Computed values

When tetragonal Ag₂Ta₃ in I4/mmm is calculated with DFT (r2SCAN), the mean density of states in a window of roughly ±0.2 eV centred on E_F is 0.577 states/eV per atom.

When hexagonal NiFeAs in P6̄2m (↑↑↓ spin order) is calculated with WC, the mean density of states in a window of roughly ±0.2 eV centred on E_F is 0.871 states/eV per atom, the spin polarization ratio near the Fermi energy is -7.00 % and the maximum atom-resolved spin moment is 2.398 μ_B.

We ran DFT (r2SCAN) on tetragonal Ni₄Pt₄Mn in I4/mmm and found that its mean density of states in a window of roughly ±0.2 eV centred on E_F is 0.843 states/eV per atom, its spin polarization ratio near the Fermi energy is -42.92 % and its maximum atom-resolved spin moment is 3.673 μ_B.

When PuRh3 in Pm-3m is calculated with DFT (PBEsol), the mean density of states in a window of roughly ±0.2 eV centred on E_F is 4.199 states/eV per atom and the average Fermi velocity is 1.055 10⁵ m/s.

We ran DFT (r2SCAN) on rhombohedral Cu₂Pt₃Rh₂ in R3m (at a pressure of 8 GPa) and found that its mean density of states in a window of roughly ±0.2 eV centred on E_F is 1.167 states/eV per atom.

We ran DFT (r2SCAN) on CoNi3Se4 in P-43m (-0.5% biaxial strain in the (110) plane) and found that its mean density of states in a window of roughly ±0.2 eV centred on E_F is 0.615 states/eV per atom, its spin polarization ratio near the Fermi energy is 49.12 %, its maximum atom-resolved spin moment is 1.663 μ_B, its orbital contribution to the magnetic moment of the most magnetic element is 0.064 μ_B, its E_strained − E_unstrained is 0.256 meV atom⁻¹ and its average in-plane stress (tensile positive) is -0.435 GPa.

When rhombohedral TiNb₄C₅ in R3̄m is calculated with DFT (r2SCAN), the mean density of states in a window of roughly ±0.2 eV centred on E_F is 0.293 states/eV per atom.

When SbAlB2P4 in P3m1 (on the lattice of GaAlB2P4) is calculated with r2SCAN+D3(BJ), the mean density of states in a window of roughly ±0.2 eV centred on E_F is 0.436 states/eV per atom.